First-principles data

Os substituting for Ti in antiferrodistortive SrTiO3 (charge +2, spin 1, about C1 symmetry, nucleus: Os with 6 O at 1.87 to 1.96 Å, part of the defect and with the most spin) was studied in DD-PBE0 on HSE06 geometries (remark: transition-metal guests' couplings missed their lab check; some of the distortion may be the host's own; the orbital term is left out, and may be large; the isotropic part lacks core polarization), where its dipolar hyperfine coupling constant T of ¹⁸⁹Os (A∥ = A_iso + 2T) equals 37.3 MHz.